Calculated properties

cleavage of hydrogen from surface-bound C2H2, with CHC and H both staying adsorbed, on tetragonal WSi2(112) terminated by silicon
functional: optB88-vdW//rev-vdW-DF2
remark: not checked against measurements
reaction energy relative to isolated adsorbed species, without coadsorbate interactions: -0.41 eV